[PBE] Au3 Cl1 Cs1 P1 (space group #156) (remark: doubtful): orientationally averaged electronic relative permittivity ε_r,∞ = 8.857
[r2SCAN+D3(BJ)] Al2 In1 N6 Sc3 (space group #8), biaxially strained by +1.5% in the (001) plane: orientationally averaged electronic relative permittivity ε_r,∞ = 7.563, direction-averaged n(0) = 2.750